Calculated properties

With PET-OMat-S (machine-learned potential), we obtain for SnV2 (I4/mmm) (+2% biaxial strain in the (100) plane, other dimensions held) a lowest optical phonon frequency at Γ (imaginary shown as negative) of 157.1 cm^-1.